Computed values

compound, space group, case, method, remark, result
NaO3, P21, -, MACE-MPA-0 (machine-learned potential), -, lowest optical phonon at the zone centre (negative if imaginary) 54.77 cm⁻¹
Sn3Si2, No. 44, +1% uniaxial strain along [010], rMS-RPBEl, -, density of states within about 0.2 eV of the Fermi level 0.035 states/eV per atom
KTlS, No. 156, -, HSE, -, calculated band gap 2.25 eV
GaIn4P2As3, No. 119, -, GGA-PBEsol, -, bulk modulus 62 GPa
In2BC2, No. 139, -, HSE12, -, calculated band gap 0.00 eV
pyrite-type silicon(IV) oxide, -, at 1.5 GPa, HSE, -, lowest optical phonon at the zone centre (negative if imaginary) 345.2 cm⁻¹
Au2Ag3, No. 139, at 3 GPa, PET-OMat-S (machine-learned potential), without LO-TO splitting, highest zone-center phonon frequency 149 cm-1
BSi2As, I-42d, +1% biaxial strain in the (100) plane, MACE-MPA-0 (machine-learned potential), -, volume 16.3 Å³/atom
Ca6Se5, No. 12, -, MACE-MPA-0+D3(BJ) (machine-learned potential), -, formation energy -1.87 eV/atom
Hg3SeTe2, P3m1, -, sX-LDA, -, calculated band gap 0.00 eV
TiAs2S6, No. 146, -0.75% biaxial strain in the (0001) plane, r2SCAN+D3(BJ), -, lowest optical phonon at the zone centre (negative if imaginary) 100.3 cm⁻¹
HgBiAs, No. 156, -, r2SCAN+SOC, -, density of states within about 0.4 eV of the Fermi level 0.298 states/eV per atom